DFT results

When Sn_Si in TiSi$_2$(111) (C54 phase, Si termination, depth 4.4 Å) (lattice parameters a < b < c) is calculated with rev-vdW-DF2 (remark: the clean surface is partly reconstructed), the signed vertical distance of Sn above the clean slab's top atoms is -4.32 Å, the shift of Sn from its lattice site is 0.07 Å, the nearest-neighbor Sn–Si distance is 2.61 Å, the nearest-neighbor Sn–Ti distance is 2.65 Å, the Bader net atomic charge Q(Sn) is -0.28 e and the largest atomic displacement in the host lattice is 0.22 Å.
When bis(ethylcyclopentadienyl)ruthenium adsorbed on a full inhibitor layer of trimethoxy(propyl)silane (bound by Si(nPr)(OMe)3 → SiC5H13O2* + CH2O* + ½ H2; 2.0 per nm²), less one molecule per cell, on bare molybdenum(110) (cell footprint 1.54 nm²) is calculated with transition-state theory on rev-vdW-DF2//r2SCAN+rVV10 (remark: not checked against measurements; with estimated vibrations), the activation energy of non-dissociative desorption at 250 °C (Arrhenius) is 1.78 eV, the log10 of the rate constant for non-dissociative desorption in s⁻¹ at 150 °C is -2.8, the log10 of the rate constant for non-dissociative desorption in s⁻¹ at 250 °C is 1.3 and the log10 of the rate constant for non-dissociative desorption in s⁻¹ at 350 °C is 4.0.
We ran harmonic transition-state theory on r2SCAN+rVV10//rev-vdW-DF2 on loss of one H atom from adsorbed CH$_3$NH$_2$ to the surface, forming CH$_3$NH* and H*, on Al-terminated CuAl$_2$(001) (θ phase) (remark: the same calculation in rev-vdW-DF2 missed its lab check on barriers) and found that its log10 of the forward rate constant in s⁻¹ at 200 °C is 5.2, its log10 of the forward rate constant in s⁻¹ at 300 °C is 6.6, its log10 of the forward rate constant in s⁻¹ at 400 °C is 7.6, its log10 of the reverse rate constant in s⁻¹ at 300 °C, per site at unit coverages is 2.3 and its log10 of the probability of reaction per surface impingement from the gas at 300 °C is -0.2.
When an O atom (bonded to 1 Ga and 3 Zn at 1.87 to 2.33 Å) in amorphous Ga-Zn oxide (Ga:Zn = 1:1) (defect-free, quenched sample 2) is calculated with LAK on r2SCAN geometries (remark: such values missed their lab check; a learned potential made the glass; the sign means little, as η is near 1), the C_Q(¹⁷O) is 3.37 MHz.
When an isolated system of one neutral chlorine atom and one neutral barium atom (lowest electronic state found, relative to the separated-atom limit) is calculated with scalar-relativistic LDA (remark: not checked against measurements), the interaction energy at a separation of 0.6 Å is 948.1 eV, the interaction energy at a separation of 0.7 Å is 571.9 eV, the interaction energy at a separation of 0.8 Å is 370.8 eV, the interaction energy at a separation of 0.9 Å is 250.1 eV, the interaction energy at a separation of 1 Å is 171.6 eV and the interaction energy at a separation of 1.1 Å is 118.0 eV.
We ran r2SCAN+rVV10 on an H-type MoS$_2$/WS$_2$ heterobilayer with AbA/CbC stacking (bottom/top) (sites lettered from the bottom, anions in capitals, strained to a common lattice, doped by two symmetric gates, carriers at 300 K, atoms held fixed, steps are vacuum above minus below, each extrapolated to the plane midway between the outermost atoms) (remark: this method missed its lab check) and found that its electrostatic potential jump at a sheet electron density of 3×10¹³ cm⁻² is 305.8 mV.
When the Cu_n cluster (n = 5) adsorbed on a 1T-phase SnS$_2$ monolayer (adsorbed without reacting with the surface) is calculated with rev-vdW-DF2 (remark: the same calculation in r2SCAN+rVV10 missed its lab check; rests on an intact structure that is metastable against reacting with the surface; the flat form may be barely stable, or a saddle; the flat form isn't level), the energy of the heaped or upright form less the flat-lying form is -0.38 eV.
We ran RPBE//r2SCAN+rVV10 on the reaction F(g) → F(surface) on F adsorbed on clean Ge(100)-p(2×2) with tilted dimers, 15.6 atoms/nm² (simulation cell with a 1.28 nm² cross-section parallel to the surface) (remark: r2SCAN+rVV10 missed its lab check on metals; a rebuilt layer, which a real surface needn't reach) and found that its mean reaction energy between zero coverage and this coverage is -4.01 eV.
We ran HSE06 on r2SCAN geometries on an In atom (bonded to 5 O; 2.84 Å from the defect) at interstitial H (charge +1; as a hydroxyl; nearest metals Zn at 2.5 Å, Zn at 2.5 Å, In at 2.6 Å, In at 2.8 Å and In at 3.1 Å) in amorphous InGaZnO$_4$ (remark: such values missed their lab check, which had only other elements; a learned potential made the glass; includes a lasting rearrangement of the glass) and found that its C_Q(¹¹⁵In) is 270 MHz.
We ran r2SCAN+rVV10 on vacancy-compensated Ca-doped Pca2₁ HfO$_2$, Ca on 3.12% of cation sites and vacancies on 1.56% of O sites (in-plane lattice fixed to the polar phase's (001) plane at +1% biaxial strain, most stable orientation of this phase, one Hf$_{31}$CaO$_{63}$ special quasirandom structure) and found that its cell volume normalised by the number of cation sites is 33.52 Å3 and its (σ$_{xx}$ + σ$_{yy}$)/2 with z along the plane normal, tensile positive is 2.3 GPa.
We ran LAK on r2SCAN geometries on an O atom (bonded to 2 In and 2 Ga at 1.83 to 2.64 Å) in In-Ga-Zn oxide (amorphous, 2:2:1 metal atomic ratio) (quenched sample no. 6, free of defects) (remark: such values missed their lab check; a learned potential made the glass; the sign means little, as η is near 1) and found that its C_Q(¹⁷O) is -2.89 MHz.
When a C dangling bond (backed by three Si) near the interface of SiO2 on 4H-SiC(11-20) (0.8 Å into the 4H-SiC from interface 1, total charge 0, reaction: C• + H2 → C-H + H) is calculated with HISS (remark: one path at one site in one model; the same calculation in HSE06 missed its lab check), the initial-state energy, E$_{IS}$, with the lone neutral dangling bond and H$_2$ in the gas phase as the energy zero is 0.21 eV, the transition-state energy, E$_{TS}$, with the bare neutral dangling bond and H$_2$ in the gas phase as the energy zero is 0.65 eV, the energy of the reaction-path end point relative to the neutral dangling bond and H$_2$ at infinite separation is 0.08 eV and the energy of the separated products relative to the separated reactants is 0.03 eV.
When the band of the N-H stretch of weakly hydrogen-bonded NH bonded to two Si (one mode per cell) at the reacting site before the step N-H* + Hf(NMe2)4 → N-Hf(NMe2)3* + HNMe2 on (0001) surface of β-Si$_3$N$_4$ bearing 6.0 NH$_2$ and 6.0 NH per square nanometer (cell covering 1.5 square nanometres) is calculated with rev-vdW-DF2 (remark: such values missed their lab check in r2SCAN+rVV10), the harmonic vibrational frequency is 3260 cm-1.
We ran ωB97M-V//ωB97X-D3(BJ) on the fragmentation pathway [Sb(CF$_3$)Cl$_2$]⁺ → Sb(CF$_3$)Cl + [Cl]⁺ (gas phase) (remark: not checked against measurements) and found that its fragmentation energy at 0 K is 6.41 eV.
When polar orthorhombic (Pca21) ZrO2 with Ti on 3.12% of the cation sites (stress-free, one quasi-random Zr31TiO64 cell, single domain, axis 1 the long one and 3 along the polarization as counted from fluorite) is calculated with DFT (LDA) (remark: not checked against measurements), the second-order elastic constant C11 is 393 GPa, the second-order elastic constant C22 is 390 GPa, the second-order elastic constant C33 is 371 GPa, the second-order elastic constant C23 is 130 GPa, the second-order elastic constant C13 is 123 GPa and the second-order elastic constant C12 is 160 GPa.
When Si(CH$_3$)$_2$(OC(CH$_3$)(CHC(CH$_3$)(O)))* on Ir(111) is calculated with rev-vdW-DF2, the length of the longest Si-C bond within the adsorbed species is 1.89 Å.
When an H on metal at an O vacancy holding one H (charge -1; with two electrons trapped on metals) in In-Ga-Zn oxide (amorphous, 4:1:1 metal atomic ratio) is calculated with HSE06 on r2SCAN geometries (remark: such values missed their lab check, which had only other elements; a learned potential made the glass; most sites may ionize in a larger cell; some sites aren't minima in HSE06; some sites include a lasting rearrangement of the glass; most sites are probably less stable than at charge +1), the unsigned quadrupolar coupling C_Q of the ²H nucleus, average of 10 sites is 0.061 MHz, the smallest absolute ²H quadrupole coupling constant C_Q among 10 sites is 0.029 MHz, the largest ²H NMR quadrupolar coupling magnitude C_Q in a set of 10 sites is 0.096 MHz and the 1σ variation over 10 sites in the unsigned ²H NMR quadrupolar coupling C_Q is 0.021 MHz.
When the reaction 1/2 [CoCl2]2(g) + 3/2 Si2H6(g) → CoSi2(s) + SiCl2(g) + 9/2 H2(g) is calculated with RPBE//rev-vdW-DF2 (remark: this method missed its lab check, putting depositions too far uphill), the electronic reaction energy ΔE$_r$ is -1.92 eV, the reaction free energy ΔG(T = 200 °C, p$_i$ = 1 bar for each gas) is -3.73 eV, the reaction free energy ΔG(T = 300 °C, p$_i$ = 1 bar for each gas) is -4.06 eV and the reaction free energy ΔG(T = 400 °C, p$_i$ = 1 bar for each gas) is -4.40 eV.
We ran PBEsol ΔSCF on r2SCAN geometries on chlorine incorporated on the oxygen sublattice neighboring fluorine incorporated on the oxygen sublattice in monoclinic zirconia (P2$_1$/c) (charge +2, on the O site with 3 Zr at 2.05 to 2.16 Å, atom: F with 3 Zr at 2.16 to 2.43 Å, 4 O at 2.54 to 2.63 Å and 1 Cl at 2.71 Å, part of the defect) (remark: such values missed their lab check, which had only other elements) and found that its F 1s core-level binding energy shift relative to substitutional F on the O site in charge state +1 is -0.12 eV.
We ran r2SCAN+rVV10 on Hf adatom on a free-standing GaS monolayer containing a single top-layer S vacancy (initial adsorption site, atom arriving from below) and found that its QTAIM charge of Hf is 1.30 e, its Hirshfeld magnetic moment of Hf is 1.58 μ_B, its total magnetic moment is 2 μ_B and its nearest-neighbor Hf–S distance is 2.39 Å.
We ran CCSD(T)//ωB97X-D3(BJ) on gaseous In(allyl) (name: (allyl)indium) (remark: not checked against measurements; a structure keeps a stray imaginary mode) and found that its vertical IE is 7.49 eV, its AIE is 6.94 eV, its vertical electron affinity is 0.13 eV and its EA_adiab is 0.18 eV.
When the reaction CH2NH* → CH2* + NH* on Ru(10-11) is calculated with harmonic transition-state theory on r2SCAN+rVV10//rev-vdW-DF2 (remark: the same calculation in rev-vdW-DF2 missed its lab check on barriers), the log10 of the forward rate constant in s⁻¹ at 200 °C is 0.4, the log10 of the forward rate constant in s⁻¹ at 300 °C is 2.7, the log10 of the forward rate constant in s⁻¹ at 400 °C is 4.4, the log10 of the reverse rate constant in s⁻¹ at 300 °C, per site at unit coverages is -6.0 and the log10 of the probability of reaction per surface impingement from the gas at 300 °C is 0.0.
We ran rev-vdW-DF2 on the surface reaction CHCC_ads → CH_ads + C2_ads over Co(0001) and found that its breaking C–C bond length in the transition state is 2.19 Å, its ν$_{imag}$ of the transition state (magnitude, slab frozen) is 221 cm-1, its net charge on the adsorbate at the saddle point (Bader partitioning) is -1.35 e and its zero-point energy correction to the forward activation energy is -0.03 eV.
When the fcc Rh(111)/N-terminated rocksalt TiN(111)/fcc Rh(111) heterostructure with a TiN thickness of 11 atomic planes (bottom layer first, near-coincidence cell with 9, 7 and 9 surface unit cells, strain no more than 1.2%, twist angles between neighbouring crystals' close-packed directions θ$_1$ = 19°, θ$_2$ = 19°, leads mutually twinned) is calculated with DFT-r2SCAN (remark: an idealized interface), the electrons lost per unit area by the lower Rh (Bader analysis, negative if gained) is 3.1 e/nm², the net Bader charge of the TiN normalised by interface area is -6.1 e/nm² and the Q$_{Bader}$/A of the upper Rh is 3.1 e/nm².
We ran optB88-vdW//r2SCAN+rVV10 on the reaction [C2H3O2]* + Mo(PhEt)2 → [C2H3O2]Mo(PhEt)* + PhEt (Mo(PhEt)2 = bis(ethylbenzene)molybdenum) at a full inhibitor layer of acetic acid (bound by AcOH → C2H3O2* + ½ H2; 5.6 per nm²), less one molecule per cell, on TiN (100), bare (cell footprint 1.78 nm²) (remark: not checked against measurements) and found that its reaction energy from the separated reactants to the adsorbed products is -1.46 eV and its reaction energy between isolated reactants and isolated products is -0.93 eV.
We ran r2SCAN-D4//ωB97X-D3(BJ) on the reaction LaF$_3$(g) + e⁻ → LaF$_2$⁺(g) + F(g) + 2e⁻ (remark: not checked against measurements) and found that its thermochemical reaction threshold ΔE(0 K) is 12.26 eV.
We ran ωB97X-D3(BJ) on gaseous CClBrI2 (name: bromochlorodiiodomethane) and found that its Hirshfeld partial charge on carbon is -0.07 e, its Hirshfeld partial charge on chlorine is -0.01 e, its Hirshfeld partial charge on bromine is 0.00 e and its Hirshfeld charge on each I atom is 0.04 e.
We ran r2SCAN+rVV10 on P21/c HfO$_2$ with 9.38% of the cations replaced by Si (fully relaxed, single Hf$_{29}$Si$_3$O$_{64}$ SQS) (remark: the monoclinic phase is strongly distorted) and found that its ρ is 9.675 g cm⁻³ and its effective frequency of the polar lattice vibrations is 332 cm-1.
We ran CCSD(T)//ωB97X-D3(BJ) on the gas-phase dissociative ionization e⁻ + BeCl2 → BeCl + Cl⁺ + 2 e⁻ (remark: not checked against measurements) and found that its thermochemical reaction threshold ΔE(0 K) is 18.47 eV.
When a C atom (in CH3Zn; bonded to 3 H and Zn) of reacted ZnMe2 (split into CH3Zn (on Rh) and CH3 (on Rh)) on clean (111) surface of rhodium (surface coverage 1.01 nm⁻²) is calculated with r2SCAN ΔSCF on r2SCAN+rVV10 geometries (remark: not checked against measurements; other products may be lower), the initial-state part of the C 1s shift (relative to C bonded to 3 H and Zn in gaseous ZnMe2, after adding the adsorbate-free surface's work function) is 0.62 eV.
We ran r2SCAN-D4//ωB97X-D3(BJ) on the gas-phase dissociative ionization e⁻ + TeCl(NH2) → TeCl⁺ + NH2 + 2 e⁻ (remark: not checked against measurements) and found that its thermochemical reaction threshold ΔE(0 K) is 11.01 eV.
We ran optB88-vdW//rev-vdW-DF2 on SiI3 adsorbed on Si-terminated IrSi(011) (axes b < a < c) (remark: the same calculation in rev-vdW-DF2 missed its lab check; some starts fell apart, so it may be short-lived) and found that its E$_{form}$ (ref. HI(g), SiH$_4$(g), H$_2$(g)) is -4.08 eV.